With r2SCAN, we obtain for the (100) surface plane of ZrAu3 (Pmmn, orthorhombic) (film thickness 4.8 Å) a surface energy of 1.14 J m-2.
With SOGGA, we obtain for SrAu4CuGa2 (R-3m, rhombohedral) a near-Fermi-level density of states (DOS, window half-width ≈ 0.4 eV) of 0.350 states/eV per atom.